Simulation summary

At the DFT (LDA) level, a neutral indium vacancy (V_In) (site 1 of 2) in Al₃In₄As₇ [No. 44] (pure-element reservoirs, 28-atom supercell) (remark: doubtful: it includes the strain energy of another functional's geometry) shows an energy of formation of 3.62 eV.